Computed values

iron nitride (Fe$_{2}$N) (P$\bar{3}$1m, #162), Al-for-Fe substitution, dopant: Al, 5.56% / DFT-PBEsol / density of states within about 0.4 eV of the Fermi energy 1.016 states/eV per atom / spin polarisation in the vicinity of the Fermi level -36.64 % / net magnetic moment of the simulation cell (spin only) 19.53 μ_B / highest spin magnetic moment among all atomic sites 1.665 μ_B
TaB (Cmcm), Nb substituting for Ta, 1 in 14 / DFT-r2SCAN / density of states within about 0.4 eV of the Fermi energy 0.201 states/eV per atom
intermetallic CaNb$_{2}$Ir$_{2}$ (I4/mmm, #139), Ta-for-Nb substitution, substitution level 1/10 / DFT-HSE06 / density of states within about 0.4 eV of the Fermi energy 0.396 states/eV per atom
Cu3Au-type SnPt$_{3}$, Ru-for-Sn substitution, substitution level 1/8 / DFT-r2SCAN / density of states within about 0.4 eV of the Fermi energy 0.461 states/eV per atom / spin polarisation in the vicinity of the Fermi level -13.90 % / highest spin magnetic moment among all atomic sites 2.793 μ_B
La3Pt2AuIn3 (P-62m) / DFT-r2SCAN / density of states within about 0.4 eV of the Fermi energy 0.579 states/eV per atom
Ag$_{4}$Sr$_{2}$SbAs$_{3}$ (C222, #21), Ge-for-As substitution (8-fold site), substitution level 1/9 / DFT-PBEsol / density of states within about 0.4 eV of the Fermi energy 0.262 states/eV per atom
Mg2YPd4Al (R-3m) / HSEsol / density of states within about 0.4 eV of the Fermi energy 0.314 states/eV per atom
TiNi$_{6}$Si$_{3}$Ge (Amm2, #38) / vdW-DF-C09 / density of states within about 0.4 eV of the Fermi energy 0.553 states/eV per atom